Calculated properties

Crystal & Space group & Case & Theory & Remark & Result \\
\hline
surface reaction CCHCHCHC(C)O_ads → CCHCHCC(C)O_ads + H_ads on single-crystal Ir(211) & - & - & harmonic transition-state theory on RPBE//rev-vdW-DF2 & - & lg(k$_{fwd}$/s⁻¹) at 200 °C 7.1; lg(k$_{fwd}$/s⁻¹) at 300 °C 8.2; lg(k$_{fwd}$/s⁻¹) at 400 °C 9.0; base-10 logarithm of the per-site reverse rate constant in s⁻¹ at 300 °C and unit coverages 4.7 \\
amorphous gallium-zinc oxide (5:1 Ga:Zn) & - & Ga atom (neighbours O at 1.82, 1.87, 1.94 and 1.97 Å; nearest metal Ga at 2.84 Å; 1.64 Å from the defect) at an O vacancy holding one H (charge 0; as H on metal; the missing O was bonded to 3 Ga; nearest metals Ga at 1.6 Å, Ga at 1.7 Å, Ga at 1.9 Å, Zn at 3.2 Å and Ga at 3.3 Å) & HSE06 on r²SCAN geometries & a learned potential made the glass; this form is never the stable one in HSE06 & integrated s spin density within the atom's PAW sphere 0.035 electrons; p-orbital spin population in the atom's PAW sphere 0.037 electrons; d component of the site-projected spin magnetisation (PAW sphere) 0.015 electrons \\
gas-phase dissociative ionization e⁻ + CuCp(C2Me2) → CuCp + MeC≡CMe⁺ + 2 e⁻ & - & C2Me2: 2-butyne & ωB97M-V//ωB97X-D3(BJ) & not checked against measurements & thermochemical threshold E$_{th}$(0 K) 10.79 eV \\
dimerized Si(100) (2×1) fully covered by OH/H pairs, one per dimer, with the OH groups in line along one side of the row & - & C atom (in a molecule with no bond to the surface; bonded to 3 H and N; one of 2 alike) of intact adsorbed SiMe3(NMe2), areal coverage of 0.85 per square nanometer & r²SCAN on r²SCAN+rVV10 geometries & - & ground-state q$_{Bader}$(C) 0.32 e; Bader charge on C in the core-hole state, including the charge of the hole -0.78 e; Bader electrons gained by the adsorbate upon core-hole creation (overestimates the charge transfer) 0.08; range of initial-state C 1s core-level shifts among like atoms (max − min) 0.21 eV \\
ZnInGaO$_{4}$ & R3m & point defect $\mathrm{P_{O}}$, ordered structural model, O site with 3 Ga and 1 Zn nearest neighbors, q = -1 & PBEsol (partly with r²SCAN force constants) + T-matrix & not checked against measurements; the defect's scattering is probably a little low; a weak resonance can come from the cell's size; the real, disordered material conducts heat much less well & phonon-scattering resonance frequency f$_{res}$ 1.8 THz \\
a-Si$_{3}$N$_{4}$ surface bearing 4.3 NH$_{2}$ groups and 4.3 NH groups per nm² & - & reaction N-H* + Ru(EtCp)2 → N-Ru(EtCp)* + EtCpH (Ru(EtCp)2 = bis(ethylcyclopentadienyl)ruthenium) at a full inhibitor layer of CF3COOH (bound by CF3COOH + NH2* → C2O2F3* + NH3; 3.4 per nm²), less one molecule per cell,, cell footprint 1.16 nm² & ωB97M-V//r²SCAN+rVV10 & not checked against measurements; its edge-sharing tetrahedra may be unusually reactive; one patch of a glass that a learned potential made; the slab has a lower form & TS energy relative to separated reactants 2.41 eV; activation barrier from the adsorbed state 3.39 eV; ΔE$_{TS}$, inhibited minus uninhibited surface, each at its best site 0.43 eV; E(adsorbed products) − E(separated reactants) 1.56 eV; reaction energy to the fully separated products, referenced to the separated reactants 2.55 eV \\
MeCHO adsorbed on α-cristobalite SiO2(101) with 2.4 OSiMe3 and 2.4 OH per nm² & - & molecular adsorption, coverage 0.61 nm⁻² & rev-vdW-DF2//r²SCAN+rVV10 & not checked against measurements; distant slab atoms move, so it may depend on the cell's size; one of several forms of this termination; at best metastable, as a reacted form is lower in r2SCAN+rVV10 & adsorption energy, defined as E(adsorbate/surface) − E(surface) − E(free adsorbate) -0.63 eV \\
the reaction CH2CH* → C2H2* + H* on Co/Si-terminated CoSi(100) & - & - & rev-vdW-DF2 & not checked against measurements & reaction energy at infinite separation of the adsorbed species 0.82 eV \\
the reaction SiClI* → SiI* + Cl* on Si-terminated MnP-type RhSi(011) (axes b < a < c) & - & - & r²SCAN+rVV10//rev-vdW-DF2 & the same calculation in rev-vdW-DF2 missed its lab check & activation energy (E$_{a}$) relative to the adsorbed reactant state 0.38 eV \\
Sn_Ti at the 180° (100) domain wall in tetragonal BaTiO$_{3}$ & - & under SrTiO$_{3}$ epitaxial constraint on a and b, charge state 0, defect at (0.5, 0.5, 0.5) in paraelectric-cell coordinates, wall area per defect 65 Å², wall advancing as a flat plane & HSE06 on r²SCAN+rVV10 geometries & not checked against measurements; the defect partly reverses its neighbours; may not be converged with the cell's length & energy barrier for the domain wall to step through the defect in the easier direction 0.213 eV; barrier to the wall stepping through the defect in the less favorable direction 0.213 eV; highest overall energy barrier for domain-wall motion past the defect in the easier direction 0.447 eV; overall migration barrier of the domain wall past the defect in the harder direction 0.448 eV \\
the gas-phase dissociation VOCl2 → VOCl + Cl & - & - & r²SCAN-D4//ωB97X-D3(BJ) & not checked against measurements & BDE at 0 K 4.53 eV \\
GaCl$_{2}$(H$_{2}$O)-AsH$_{2}$ + H$_{2}$O$_{2}$ reaction in water (Ga–As bond oxidation, cluster model of GaAs) & - & 3 more waters included explicitly, 1 mol dm⁻³ etchant, oxidation proceeds stepwise & ωB97M-V/C-PCM//B3LYP-D4 & this method missed its lab check; B3LYP-D4 and ωB97M-V disagree, so the saddle may be misplaced; probably too high, as this functional overestimates saddles with a long O-O bond; the metal has fewer neighbors than in many solids, so may react far more easily than its film; the metal may hold too few waters; ωB97M-V's barriers on metals are below measured ones & overall free-energy barrier ΔG‡ (25 °C, largest climb from the reactants or any earlier minimum) 101.0 kJ mol⁻¹; log₁₀(k$_{TST}$/s⁻¹) per bond (25 °C, [etchant] = 1 M) -4.9 \\
free-standing (100)-cut membrane of rutile-structured SnO$_{2}$ (P42/mnm) comprising 5 cationic layers & - & without adsorbed species & r²SCAN+rVV10 & this method missed its lab check & cation interlayer relaxation Δd_1,2 vs. bulk (counted from the surface inward, top and bottom averaged) 1.1 %; cation interlayer relaxation Δd_2,3 vs. bulk (counted from the surface inward, top and bottom averaged) 0.1 % \\
YRhSn & P-62m & DFT-r2SCAN optimised crystal structure & LAK + Boltzmann transport with a constant mean free path & the same calculation in r2SCAN missed its lab check; so anisotropic that a polycrystal's value can lie far from the mean & apparent carrier density 1/(e·abs(⟨R$_{H}$⟩)) at 295 K 1.75 ×10²² cm⁻³; Hall-effect mobility at 295 K per nm of carrier mean free path 1.77 cm²/(V s) \\
gas-phase electron-impact dissociative ionization e + SnFI → SnF⁺ + I + 2e & - & - & B2GP-PLYP-D3(BJ)//ωB97X-D3(BJ) & not checked against measurements & thermochemical threshold E$_{th}$(0 K) 10.07 eV \\
CoH(PF$_{3}$)$_{3}$_ads on cobalt (0001) & - & - & rev-vdW-DF2 & some starts fell apart, so it may be short-lived & net Bader charge of the adsorbate -0.60 e; work function shift on adsorption at 1 adsorbate per 1.33 nm² 0.33 eV; highest adsorbate normal-mode frequency (harmonic approximation) 1018 cm^-1 \\